With r²SCAN, we obtain for the La2 Pd3 Sn4 Zn1(112) surface (P-4m2, no. 115) (PdSn-terminated, with La2PdZnSn2 beneath) a surface energy γ of 0.96 J m-2.
Calculations on the Ag1 Hf1(100) surface (P4/nmm, no. 129) (Ag1 Hf1-terminated, with Ag1 Hf1 beneath) with r²SCAN yield a surface energy γ of 1.92 J m-2.
With r²SCAN, we obtain for a (001) slab of VO2(M1) (P2_1/c, no. 14) (terminated by 2 O, with V beneath) a surface energy γ of 0.94 J m-2.
Calculations on the O6 Ru1 Sr2 Zn1(001) surface (C2/m, no. 12) (terminated by half a plane of Zn, with O beneath) with r²SCAN yield a surface energy γ of 1.05 J m-2.
Calculations on the B6 Rh8 Sr3(001) surface (Fmmm, no. 69) (terminated by half a plane of Rh, with Sr beneath) with r²SCAN yield a surface energy γ of 1.88 J m-2.
Calculations on the (001) surface of C16H12CdN10S2 (P-1) (ending in H over CH, H, half a plane of C, half a plane of C, N, C and C) with r²SCAN+rVV10 yield a surface energy γ of 0.17 J m-2.
Calculations on the Ca1 Cl1 H1 O1(11-20) surface (P6_3mc, no. 186) (Ca1 Cl1 H1 O1-terminated, with Ca1 Cl1 H1 O1 beneath) with r²SCAN yield a surface energy γ of 0.57 J m-2.
With r²SCAN+U, we obtain for the Fe1 O6 Ta2(100) surface (P4_2/mnm, no. 136) (terminated by 2 O, with O beneath) a surface energy γ of 1.18 J m-2.
Calculations on the C12H8Hg2I4N6(111) surface (P-1, no. 2) (terminated by I (out of C2N2I), with I, Hg, 2 H, H, C2N2 (out of C2N2I) and CN beneath) with r²SCAN+rVV10 yield a surface energy γ of 0.20 J m-2.
Calculations on the Au1 Cu4 Y1(110) surface (F-43m, no. 216) (terminated by half a plane of Cu, with YCu2Au beneath) with r²SCAN yield a surface energy γ of 1.64 J m-2.
With r²SCAN, we obtain for the As1 Co1 Ni1 O6(0001) surface (P-31c, no. 163) (terminated by half a plane of Ni, with 3 O beneath) a surface energy γ of 0.95 J m-2.
With r²SCAN, we obtain for the (111) surface of BaGa2B2O7 (Cmcm) (ending in half a plane of O over GaB, O, O, half a plane of O and BO) a surface energy γ of 1.07 J m-2.
With r²SCAN, we obtain for the (001) surface of AgTaS3 (Cmcm) (ending in half a plane of Ag over S) a surface energy γ of 0.26 J m-2.
Calculations on the Al3 Au2 Sr1(010) surface (C2/m, no. 12) (Al3 Au2 Sr1-terminated, with Al3 Au2 Sr1 beneath) with r²SCAN yield a surface energy γ of 1.07 J m-2.
Calculations on the C2 Nb2 V1(001) surface (C2/m, no. 12) (V-terminated, with NbC beneath) with r²SCAN yield a surface energy γ of 2.74 J m-2.
With r²SCAN+rVV10, we obtain for the ordered CdTe0.75Se0.25(210) surface (P-43m, no. 215) (terminated by half a plane of TeSe, with Cd beneath) a surface energy γ of 0.57 J m-2.